Computed values

r2SCAN run on LaIr3B2 [P6/mmm] finished: volumetric mass density = 14.70 g/cm^3, decomposition energy (negative if stable) = 41 meV per atom, cohesive energy = 6.99 eV atom⁻¹, electronic DOS g(E_F) = 0.31 per eV per atom
r2SCAN run on Mn3Te4 [Fd-3m] finished: volumetric mass density = 5.64 g/cm^3, cohesive energy = 3.15 eV atom⁻¹, electronic DOS g(E_F) = 0.417 per eV per atom
r2SCAN run on neodymium gold antimonide NdAu4Sb12 [Im-3] finished: volumetric mass density = 8.39 g/cm^3, decomposition energy (negative if stable) = 175 meV per atom, electronic DOS g(E_F) = 0.49 per eV per atom
r2SCAN run on K4(CO3)(O2) [P-1] finished: volumetric mass density = 2.28 g/cm^3, decomposition energy (negative if stable) = 37 meV per atom, cohesive energy = 4.11 eV atom⁻¹
PBE run on silver yttrium scandium oxide Ag2YScO4 [C2/m] finished: volumetric mass density = 5.55 g/cm^3, decomposition energy (negative if stable) = 19 meV per atom, cohesive energy = 5.49 eV atom⁻¹
r2SCAN run on Ca5Pd2Pb intermetallic [I4/mcm], spin-paired calculation finished: volumetric mass density = 4.54 g/cm^3, cohesive energy = 3.33 eV atom⁻¹, electronic DOS g(E_F) = 0.53 per eV per atom
r²SCAN+D4 run on H4POI [Cm] finished: volumetric mass density = 2.47 g/cm^3, decomposition energy (negative if stable) = 133 meV per atom
vdW-DF-cx run on thallium tantalum sulfide Tl3TaS4 [I-43m] finished: volumetric mass density = 6.94 g/cm^3, decomposition energy (negative if stable) = -17 meV per atom
r²SCAN+rVV10 run on cesium copper bromide CsCu2Br3 [Cmcm] finished: volumetric mass density = 4.77 g/cm^3, decomposition energy (negative if stable) = 37 meV per atom, cohesive energy = 3.14 eV atom⁻¹
r²SCAN+rVV10 run on CaPt(BO3)2 [R-3] finished: volumetric mass density = 5.57 g/cm^3, decomposition energy (negative if stable) = 14 meV per atom, cohesive energy = 6.07 eV atom⁻¹
r²SCAN+rVV10 run on Ca5Sb4 [Cmce] finished: volumetric mass density = 4.19 g/cm^3, decomposition energy (negative if stable) = -7 meV per atom, cohesive energy = 3.66 eV atom⁻¹
r2SCAN run on Na2Au9Zn8 intermetallic [R-3m] finished: volumetric mass density = 11.53 g/cm^3, decomposition energy (negative if stable) = 54 meV per atom, cohesive energy = 2.56 eV atom⁻¹, electronic DOS g(E_F) = 0.27 per eV per atom